The reaction Al-O-H* + TiCl4 → Al-O-TiCl3* + HCl (next cycle's ligand exchange; following O-H* + AlMe3 → O-AlMe2* + CH4 and then O-AlMe2* + H2O → O-AlMe(OH)* + CH4 and then O-AlMe(OH)* + H2O → O-Al(OH)2* + CH4; the grafted Al is bonded to one O and one OH of the surface) on (101) surface of α-cristobalite SiO2 with 4.9 Q³ silanols per nm² (1.63 nm² cell) was studied in RPBE//r2SCAN+rVV10 (remark: r2SCAN+rVV10 missed its lab check on barriers; the starting surface has a lower form), where its activation barrier (from the adsorbed state) equals 0.19 eV, its transition-state energy (relative to the separated reactants) equals 0.36 eV, its reverse barrier (from the adsorbed products) equals 0.45 eV and its overall barrier (largest rise from any state to a later one, desorption included) equals 0.36 eV.